First-principles data

Task: estimate the transition-state theory on ωB97M-V//r2SCAN+rVV10 result for (cyclopentadienyl)indium adsorbed on amorphous HfO₂ with 6.7×10¹⁴ OH/cm² (1.19 nm² cell, gas at 10 Pa) (remark: not checked against measurements; one patch of a glass that a learned potential made).
Answer: log10(θ) at adsorption-desorption equilibrium for the intact molecule, 250 °C, reactions ignored -3.5